polar orthorhombic (Pca21) Hf0.5Zr0.5O2 with uncompensated vacancies on 3.12% of the O sites ((111) film at -2% biaxial strain, one quasi-random Hf16Zr16O62 cell, single domain, axis 1 the long one and 3 along the polarization as counted from fluorite) was studied in r²SCAN (remark: not checked against measurements), where its piezoelectric constant e33 equals -2.12 C/m², its piezoelectric constant e31 equals -1.28 C/m², its piezoelectric constant e32 equals -1.67 C/m², its piezoelectric constant e15 equals -0.19 C/m² and its piezoelectric constant e24 equals 0.71 C/m².
wurtzite GaN with Yb on 33.3% of the cation sites (stress-free, one quasi-random Ga32Yb16N48 cell, single domain) was studied in r²SCAN (remark: not checked against measurements), where its piezoelectric constant e33 equals 1.76 C/m², its piezoelectric constant e31 equals -0.58 C/m², its piezoelectric constant e15 equals -0.29 C/m² and its piezoelectric constant e31,f of a clamped film equals -1.53 C/m².
Within r²SCAN, wurtzite ZnO doped with 66.7% Mg on the cation sites (film orientation (0001), +2% biaxial strain, single quasi-random Mg32Zn16O48 supercell, mono-domain) (remark: not checked against measurements) is found to have a piezoelectric constant e33 of 2.19 C/m², a piezoelectric constant e31 of -0.63 C/m², a piezoelectric constant e15 of -0.32 C/m² and a piezoelectric constant e31,f of a clamped film of -2.77 C/m².
wurtzite AlN with La on 8.33% of the cation sites, with the dopants confined to every second basal plane (stress-free, Al44La4N48 cell, single domain) was studied in r2SCAN+rVV10 (remark: not checked against measurements), where its piezoelectric constant e33 equals 1.27 C/m², its piezoelectric constant e31 equals -0.54 C/m², its piezoelectric constant e15 equals -0.49 C/m² and its piezoelectric constant e31,f of a clamped film equals -0.90 C/m².
Zn and Hf co-doped wurtzite AlN (8.33% and 8.33% of cation sites, respectively) (film orientation (0001), 0% biaxial strain, single quasi-random Al40Zn4Hf4N48 supercell, mono-domain) was studied in r²SCAN (remark: not checked against measurements), where its piezoelectric constant e33 equals 1.70 C/m², its piezoelectric constant e31 equals -0.64 C/m², its piezoelectric constant e15 equals -0.29 C/m² and its piezoelectric constant e31,f of a clamped film equals -1.24 C/m².
Within PBEsol, beryllium-doped Hf0.5Zr0.5O2 in the polar Pca2_1 phase, Be on 3.12% of cation sites with compensating V_O on 1.56% of O sites (coherently strained (001) film, 0% biaxial, disorder represented by one Zr16Hf15BeO63 quasirandom cell, single ferroelectric domain, 1-axis long, 3-axis parallel to the fluorite-referenced polarization) (remark: not checked against measurements) is found to have a piezoelectric constant e33 of -1.31 C/m², a piezoelectric constant e31 of -1.32 C/m², a piezoelectric constant e32 of -1.48 C/m², a piezoelectric constant e15 of -0.20 C/m² and a piezoelectric constant e24 of 0.71 C/m².
Within PBEsol, wurtzite AlN with Ca on 8.33% of the cation sites and Si on 8.33% of the cation sites ((0001) film at +3% biaxial strain, one quasi-random Al40Ca4Si4N48 cell, single domain) (remark: not checked against measurements) is found to have a piezoelectric constant e33 of 2.24 C/m², a piezoelectric constant e31 of -0.44 C/m², a piezoelectric constant e15 of -0.17 C/m² and a piezoelectric constant e31,f of a clamped film of -1.45 C/m².
Within r2SCAN+rVV10, Be and Zr co-doped wurtzite GaN (16.7% and 16.7% of cation sites, respectively) (zero stress, single Ga32Be8Zr8N48 SQS, monodomain state) (remark: not checked against measurements) is found to have a piezoelectric constant e33 of 1.98 C/m², a piezoelectric constant e31 of -0.55 C/m², a piezoelectric constant e15 of -0.21 C/m² and a piezoelectric constant e31,f of a clamped film of -1.39 C/m².
Al–Si co-doped polar o-phase ZrO2 (Pca2_1) with Al on 6.25% and Si on 3.12% of cation sites, compensated by vacancies on 1.56% of O sites (0 GPa, Zr29Al2SiO63 quasirandom supercell, single configuration, single domain, 1-axis on the long axis, 3-axis on the polarization vector as defined from cubic fluorite) was studied in HSE06 (remark: not checked against measurements; the polar phase is strongly distorted), where its piezoelectric constant e33 equals -1.24 C/m², its piezoelectric constant e31 equals -1.34 C/m², its piezoelectric constant e32 equals -1.47 C/m², its piezoelectric constant e15 equals -0.31 C/m² and its piezoelectric constant e24 equals 0.80 C/m².
wurtzite ZnO with Si on 4.17% of the cation sites and compensating vacancies on 4.17% of the cation sites (stress-free, one quasi-random Zn44Si2O48 cell, single domain) was studied in LDA (remark: not checked against measurements), where its piezoelectric constant e33 equals 1.23 C/m², its piezoelectric constant e31 equals -0.66 C/m², its piezoelectric constant e15 equals -0.50 C/m² and its piezoelectric constant e31,f of a clamped film equals -1.26 C/m².
Within PBEsol, wurtzite GaN doped with 16.7% Lu on the cation sites (film orientation (0001), -3% biaxial strain, single quasi-random Ga40Lu8N48 supercell, mono-domain) (remark: not checked against measurements) is found to have a piezoelectric constant e33 of 0.54 C/m², a piezoelectric constant e31 of -0.63 C/m², a piezoelectric constant e15 of -0.47 C/m² and a piezoelectric constant e31,f of a clamped film of -0.82 C/m².
Within PBEsol, Li and Ti co-doped wurtzite AlN (4.17% and 8.33% of cation sites, respectively) (zero stress, single Al42Ti4Li2N48 SQS, monodomain state) (remark: not checked against measurements) is found to have a piezoelectric constant e33 of 1.74 C/m², a piezoelectric constant e31 of -0.61 C/m², a piezoelectric constant e15 of -0.29 C/m² and a piezoelectric constant e31,f of a clamped film of -1.27 C/m².
wurtzite Al0.67Sc0.33N with Mg on 2.08% of the cation sites and O on 2.08% of the anion sites (stress-free, one quasi-random Al31Sc16MgN47O cell, single domain) was studied in HSE06 (remark: not checked against measurements), where its piezoelectric constant e33 equals 2.65 C/m², its piezoelectric constant e31 equals -0.76 C/m², its piezoelectric constant e15 equals -0.23 C/m² and its piezoelectric constant e31,f of a clamped film equals -2.56 C/m².
polar orthorhombic (Pca21) Hf0.5Zr0.5O2 with Y on 6.25% of the cation sites and F on 3.12% of the anion sites (stress-free, one quasi-random Hf15Zr15Y2O62F2 cell, single domain, axis 1 the long one and 3 along the polarization as counted from fluorite) was studied in LDA (remark: not checked against measurements), where its piezoelectric constant e33 equals -1.53 C/m², its piezoelectric constant e31 equals -1.14 C/m², its piezoelectric constant e32 equals -1.46 C/m², its piezoelectric constant e15 equals -0.16 C/m² and its piezoelectric constant e24 equals 0.72 C/m².
Ce-alloyed polar Pca2₁ ZrO2 with Ce on 18.8% of cation sites (0 GPa, Zr26Ce6O64 quasirandom supercell, single configuration, single domain, 1-axis on the long axis, 3-axis on the polarization vector as defined from cubic fluorite) was studied in LDA (remark: not checked against measurements), where its piezoelectric constant e33 equals -1.30 C/m², its piezoelectric constant e31 equals 0.36 C/m², its piezoelectric constant e32 equals -1.00 C/m², its piezoelectric constant e15 equals 0.05 C/m² and its piezoelectric constant e24 equals 0.89 C/m².
Within PBEsol, orthorhombic Pca2_1 Hf0.5Zr0.5O2 doped with Si on 6.25% of the cation sites, with uncompensated vacancies on 1.56% of the O sites (0 GPa, Hf15Zr15Si2O63 quasirandom supercell, single configuration, single domain, 1-axis on the long axis, 3-axis on the polarization vector as defined from cubic fluorite) (remark: not checked against measurements) is found to have a piezoelectric constant e33 of -1.47 C/m², a piezoelectric constant e31 of -1.53 C/m², a piezoelectric constant e32 of -1.35 C/m², a piezoelectric constant e15 of -0.29 C/m² and a piezoelectric constant e24 of 0.78 C/m².
Within PBEsol, wurtzite Al0.83Sc0.17N with Y on 2.08% of the cation sites (stress-free, one quasi-random Al39Sc8YN48 cell, single domain) (remark: not checked against measurements) is found to have a piezoelectric constant e33 of 2.04 C/m², a piezoelectric constant e31 of -0.70 C/m², a piezoelectric constant e15 of -0.33 C/m² and a piezoelectric constant e31,f of a clamped film of -1.70 C/m².
wurtzite ZnO doped with 25% Sr on the cation sites (zero stress, single Zn36Sr12O48 SQS, monodomain state) was studied in LDA (remark: not checked against measurements), where its piezoelectric constant e33 equals 1.43 C/m², its piezoelectric constant e31 equals -0.78 C/m², its piezoelectric constant e15 equals -0.59 C/m² and its piezoelectric constant e31,f of a clamped film equals -1.62 C/m².
Mg and Hf co-doped wurtzite GaN (12.5% and 12.5% of cation sites, respectively) (zero stress, single Ga36Mg6Hf6N48 SQS, monodomain state) was studied in PBEsol (remark: not checked against measurements), where its piezoelectric constant e33 equals 1.48 C/m², its piezoelectric constant e31 equals -0.53 C/m², its piezoelectric constant e15 equals -0.26 C/m² and its piezoelectric constant e31,f of a clamped film equals -1.14 C/m².
wurtzite Al0.75Sc0.25N doped with 12.5% Gd on the cation sites (zero stress, single Al30Sc12Gd6N48 SQS, monodomain state) was studied in r²SCAN (remark: not checked against measurements), where its piezoelectric constant e33 equals 2.37 C/m², its piezoelectric constant e31 equals -0.71 C/m², its piezoelectric constant e15 equals -0.29 C/m² and its piezoelectric constant e31,f of a clamped film equals -2.09 C/m².
Within LDA, polar orthorhombic (Pca21) Hf0.5Zr0.5O2 with Er on 18.8% of the cation sites and compensating vacancies on 4.69% of the O sites (stress-free, one quasi-random Hf13Zr13Er6O61 cell, single domain, axis 1 the long one and 3 along the polarization as counted from fluorite) (remark: not checked against measurements; the polar phase is strongly distorted; a more distorted form of the stress-free polar phase is lower; functionals disagree widely) is found to have a piezoelectric constant e33 of 0.25 C/m².
Zn and Hf co-doped wurtzite GaN (16.7% and 16.7% of cation sites, respectively) (film orientation (0001), 0% biaxial strain, single quasi-random Ga32Zn8Hf8N48 supercell, mono-domain) was studied in PBEsol (remark: not checked against measurements), where its piezoelectric constant e33 equals 1.57 C/m², its piezoelectric constant e31 equals -0.50 C/m², its piezoelectric constant e15 equals -0.26 C/m² and its piezoelectric constant e31,f of a clamped film equals -1.18 C/m².
indium-doped Hf0.5Zr0.5O2 in the polar Pca2_1 phase, In on 12.5% of cation sites with compensating V_O on 3.12% of O sites (0 GPa, Hf14Zr14In4O62 quasirandom supercell, single configuration, single domain, 1-axis on the long axis, 3-axis on the polarization vector as defined from cubic fluorite) was studied in PBEsol (remark: not checked against measurements; functionals disagree widely), where its piezoelectric constant e33 equals -0.57 C/m².
Ti-alloyed polar Pca2₁ HfO2 with Ti on 18.8% of cation sites (0 GPa, Hf26Ti6O64 quasirandom supercell, single configuration, single domain, 1-axis on the long axis, 3-axis on the polarization vector as defined from cubic fluorite) was studied in LDA (remark: not checked against measurements; functionals disagree widely), where its piezoelectric constant e33 equals -1.62 C/m².